DFT results

monoclinic (P21/c) ZrO2 with Y on 12.5% of the cation sites and Ta on 12.5% of the cation sites, stress-free, one quasi-random Zr24Y4Ta4O64 cell / r2SCAN+rVV10 (remark: not checked against measurements) / energy relative to the polar o-phase (Pca2_1): -17.7 meV per formula unit
non-polar orthorhombic (Pbcn) Hf0.5Zr0.5O2 with In on 12.5% of the cation sites and Nb on 12.5% of the cation sites, stress-free, one quasi-random Hf12Zr12In4Nb4O64 cell / HSE06 on r2SCAN+rVV10 geometries (remark: not checked against measurements) / energy relative to the polar o-phase (Pca2_1): -28.9 meV per formula unit
antipolar o-HfO2 (Pbca) with 3.12% of cation sites occupied by La and 3.12% by Nb, σ = 0, single SQS configuration, Hf30LaNbO64 / r2SCAN+rVV10 (remark: not checked against measurements) / energy relative to the polar o-phase (Pca2_1): -19.9 meV per formula unit
monoclinic ZrO2 (P21/c) with La on 6.25% of its metal sites, 1.56% of its O sites vacant as charge compensation and an extra 1.56% vacant without it, σ = 0, single SQS configuration, Zr30La2O62 / HSE06 on r2SCAN+rVV10 geometries (remark: not checked against measurements) / energy relative to the polar o-phase (Pca2_1): -34.4 meV per formula unit
monoclinic P21/c Hf0.5Zr0.5O2 with 3.12% cation-site Zn doping and 1.56% of O sites vacant for charge compensation, σ = 0, single SQS configuration, Zr16Hf15ZnO63 / r²SCAN (remark: not checked against measurements) / energy relative to the polar o-phase (Pca2_1): -54.0 meV per formula unit
(La,Ge):Hf0.5Zr0.5O2, tetragonal P42/nmc, 6.25% La plus 3.12% Ge cation-site substitution with compensating vacancies on 1.56% of O sites, σ = 0, single SQS configuration, Zr15Hf14La2GeO63 / r2SCAN+rVV10 (remark: this method missed its lab check) / energy relative to the polar o-phase (Pca2_1): -16.7 meV per formula unit
HfO2 in the antipolar Pbca phase with V substituting on 12.5% of cation sites and cation vacancies on 3.12% of cation sites compensating the charge, σ = 0, single SQS configuration, Hf27V4O64 / r2SCAN+rVV10 (remark: not checked against measurements) / energy relative to the polar o-phase (Pca2_1): 30.2 meV per formula unit
tetragonal (P42/nmc) ZrO2 with Ga on 3.12% of the cation sites and F on 1.56% of the anion sites, stress-free, one quasi-random Zr31GaO63F cell / HSE06 on r2SCAN+rVV10 geometries (remark: the same calculation in r2SCAN+rVV10 missed its lab check) / energy relative to the polar o-phase (Pca2_1): 21.5 meV per formula unit
non-polar Pbcn phase of HfO2 with 3.12% of the cations replaced by Gd and 3.12% by Ta, σ = 0, single SQS configuration, Hf30GdTaO64 / r²SCAN (remark: not checked against measurements) / energy relative to the polar o-phase (Pca2_1): 17.1 meV per formula unit
antipolar orthorhombic (Pbca) ZrO2 with Mg on 9.38% of the cation sites and compensating vacancies on 4.69% of the O sites, stress-free, one quasi-random Zr29Mg3O61 cell / LDA (remark: not checked against measurements; a more distorted form of the stress-free polar phase is lower) / energy relative to the polar o-phase (Pca2_1): -18.7 meV per formula unit
Hf0.5Zr0.5O2:Ga,Ta (12.5 and 12.5 cat%, respectively) in the monoclinic P21/c phase, σ = 0, single SQS configuration, Hf12Zr12Ga4Ta4O64 / r²SCAN (remark: not checked against measurements) / energy relative to the polar o-phase (Pca2_1): -51.7 meV per formula unit
monoclinic Hf0.25Zr0.75O2 (P21/c) with uncompensated O vacancies on 4.69% of O sites, σ = 0, single SQS configuration, Zr24Hf8O61 / HSE06 on r2SCAN+rVV10 geometries (remark: not checked against measurements) / energy relative to the polar o-phase (Pca2_1): -54.0 meV per formula unit
monoclinic (P21/c) HfO2 with Ni on 9.38% of the cation sites and compensating vacancies on 4.69% of the O sites, stress-free, one quasi-random Hf29Ni3O61 cell / HSE06 on r2SCAN+rVV10 geometries (remark: not checked against measurements) / energy relative to the polar o-phase (Pca2_1): -56.4 meV per formula unit
Be-doped tetragonal (P42/nmc) Hf0.5Zr0.5O2 with Be on 9.38% of cation sites and compensating vacancies on 4.69% of O sites, σ = 0, single SQS configuration, Zr15Hf14Be3O61 / PBEsol (remark: the same calculation in r2SCAN+rVV10 missed its lab check) / energy relative to the polar o-phase (Pca2_1): -64.9 meV per formula unit
(Gd,Ce):HfO2, tetragonal P42/nmc, 12.5% Gd plus 6.25% Ce cation-site substitution with compensating vacancies on 3.12% of O sites, σ = 0, single SQS configuration, Hf26Gd4Ce2O62 / r2SCAN+rVV10 (remark: this method missed its lab check; the polar phase is strongly distorted; the tetragonal cell is distorted, and is tetragonal only on average) / energy relative to the polar o-phase (Pca2_1): -12.9 meV per formula unit
titanium-doped ZrO2, antipolar orthorhombic phase (Pbca), dopant concentration 25% of cation sites, σ = 0, single SQS configuration, Zr24Ti8O64 / LDA (remark: not checked against measurements) / energy relative to the polar o-phase (Pca2_1): -7.3 meV per formula unit
germanium-doped monoclinic ZrO2, S.G. P21/c, 3.12% cation-site doping, 1.56% of O sites vacant and uncompensated, σ = 0, single SQS configuration, Zr31GeO63 / r²SCAN (remark: not checked against measurements) / energy relative to the polar o-phase (Pca2_1): -39.2 meV per formula unit
antipolar orthorhombic (Pbca) HfO2 with La on 3.12% of the cation sites, Gd on 3.12% of the cation sites and compensating vacancies on 1.56% of the O sites, stress-free, one quasi-random Hf30LaGdO63 cell / LDA (remark: not checked against measurements) / energy relative to the polar o-phase (Pca2_1): -16.3 meV per formula unit
non-polar orthorhombic (Pbcn) HfO2 with Zr on 25% of the cation sites, with the dopants filling adjacent cation planes in turn, normal to the polar phase's c axis, supercell of Hf24Zr8O64, σij = 0 for all components / PBEsol (remark: not checked against measurements) / energy relative to the polar o-phase (Pca2_1): 74.1 meV per formula unit
t-HfO2:Ce (P42/nmc, Ce/total cations = 12.5%, dopants grouped on neighboring cation sites), supercell of Hf28Ce4O64, σij = 0 for all components / PBEsol (remark: the same calculation in r2SCAN+rVV10 missed its lab check; the tetragonal cell is distorted, and is tetragonal only on average) / energy relative to the polar o-phase (Pca2_1): 44.2 meV per formula unit
antipolar orthorhombic HfO2 (space group Pbca) with substitutional scandium at 6.25% of cation sites, charge-compensating vacancies at 1.56% of O sites and uncompensated vacancies at another 1.56% of O sites, σ = 0, single SQS configuration, Hf30Sc2O62 / PBEsol (remark: not checked against measurements) / energy relative to the polar o-phase (Pca2_1): -11.9 meV per formula unit
germanium-doped ZrO2, antipolar orthorhombic phase (Pbca), dopant concentration 3.12% of cation sites, σ = 0, single SQS configuration, Zr31GeO64 / PBEsol (remark: not checked against measurements) / energy relative to the polar o-phase (Pca2_1): 1.5 meV per formula unit
monoclinic P21/c HfO2 with 12.5% cation-site Er doping and 3.12% of O sites vacant for charge compensation, σ = 0, single SQS configuration, Hf28Er4O62 / LDA (remark: not checked against measurements) / energy relative to the polar o-phase (Pca2_1): -22.4 meV per formula unit
Zn-doped tetragonal (P42/nmc) ZrO2 with Zn on 3.12% of cation sites and compensating vacancies on 1.56% of O sites, σ = 0, single SQS configuration, Zr31ZnO63 / LDA (remark: the same calculation in r2SCAN+rVV10 missed its lab check) / energy relative to the polar o-phase (Pca2_1): -4.8 meV per formula unit